At the LDA + Landauer transport level, the (44-81) twin boundary of TaN with the WC structure (remark: the same calculation in r2SCAN missed its lab check on pure metals' clean boundaries; a lower structure may exist; sensitive to the cell, as the crystal has few channels) shows an areal resistance of 61.2 fΩ m², a mean electron reflection probability of 74.1 % and an area-normalized Landauer conductance of 0.01210 ×10¹⁵ S/m².
At the PBEsol + Landauer transport level, the L10 TiAl(101) / 7.2 O atoms per nm² / L10 TiAl(101) junction (aligned leads with parallel close-packed rows, layers given bottom to top) (remark: the same calculation in r2SCAN missed its lab check on sharp joins of pure metals; an idealized interface; its magnetic state is unsure) shows an areal resistance of 1.96 fΩ m², a mean electron reflection probability of 63.0 % and an area-normalized Landauer conductance of 0.3216 ×10¹⁵ S/m².
According to PBEsol + Landauer transport, the N-terminated rock-salt TaN(111) / Si-terminated fluorite CoSi2(111) junction (bottom-up sequence, lattice matching 13:9 (surface cells), largest strain 0.3%, in-plane rotation of close-packed rows 14° per successive crystal) (remark: the same calculation in r2SCAN missed its lab check on sharp joins of pure metals; an idealized interface; a form of nearly equal energy has another resistance; a layer is distorted or partly rebuilt; this functional has a lower form) has an areal resistance of 7.21 fΩ m², a mean electron reflection probability 1 − ⟨T⟩, incident from the bottom TaN lead of 92.6 %, an average reflection probability of electrons arriving from the overlying CoSi2 of 85.4 % and an area-normalized Landauer conductance of 0.1235 ×10¹⁵ S/m².
According to PBEsol+SOC + Landauer transport, the Σ13 (510)[001] symmetric tilt grain boundary in C11b WSi2 (remark: the same calculation in r2SCAN missed its lab check on pure metals' clean boundaries; sensitive to the cell, as the crystal has few channels) has an areal resistance of 8.46 fΩ m², a mean electron reflection probability of 52.7 % and an area-normalized Landauer conductance of 0.06223 ×10¹⁵ S/m².